Calculated properties

According to DFT (PBEsol), MoKBr₆ in R3̄m has an E_f of -0.93 eV/atom.
At the DFT (r2SCAN) level, CuGe₂SSe₂ in Imm2 shows an E_f of -0.14 eV/atom.
According to SevenNet-0 (machine-learned potential), ScLaO₃ in P3m1 has an E_f of -3.38 eV/atom.
According to DFT (r2SCAN), BiSc₃Te₅Se in P2₁/m has an E_f of -1.15 eV/atom.
At the DFT (PBEsol) level, V4Pt5Pd in P4/mmm shows an E_f of -0.52 eV/atom.
According to DFT (LDA), Pd₄TiMg in Cmmm has an E_f of -0.56 eV/atom.
At the DFT (r2SCAN) level, Cd₂Mg₂SSe₃ in P3m1 shows an E_f of -1.13 eV/atom.
At the DFT (r2SCAN) level, Zn₂Co₃Nb₂ in R3̄m (ferromagnetic configuration) shows an E_f of -0.08 eV/atom.